Calculated properties

monoclinic Ga2S3 in Cc / r²SCAN / shear modulus: 27 GPa / Young's modulus: 65 GPa
ZnInHfN3 in Pca21 / r²SCAN / volume: 15 Å³/atom
Fr6Te2S in Pnma / r2SCAN+rVV10 / density: 6.10 g/cm³ / energy above competing phases: 10 meV/atom
HfTi3O5 in C2 / r2SCAN+U (remark: the magnetic order is undecided) / largest atomic moment: 1.05 μB / magnetisation: 0.07 T / size of the spin polarisation at Fermi level: 36 %
Ca2MgO3 in P-3m1 / r²SCAN / volume: 12 Å³/atom
Fe6Ta4O19 in P-31m / r²SCAN / net magnetic moment: 0.0 μB/atom
SrNiIrO6 in P-31c / r2SCAN+U / largest atomic moment: 1.05 μB / magnetisation: 0.00 T / lead of parallel spins over the best other order: -14 meV per magnetic atom
LiBa4B3N6 in Im-3m / r²SCAN / net magnetic moment: 0.0 μB/atom
tau-MnAl / r²SCAN / density: 4.90 g/cm³ / energy above competing phases: -66 meV/atom / cohesive energy: 3.73 eV/atom / states at Fermi level: 0.36 per eV per atom; vs measured: MnAl (τ (L1_0), P4/mmm): density 5.2 g/cm³
Co3MoN4(110) surface in P-43m, non-spin-polarized / GGA-PBEsol / surface energy: 1.4 J/m2
YCu2O4 in C2/c / HSE06 / mean altermagnetic splitting in HSE06: 0.034 eV
Hg3AsS4Cl in P6_3mc / r2SCAN+rVV10 / density: 6.43 g/cm³ / energy above competing phases: 7 meV/atom / cohesive energy: 2.44 eV/atom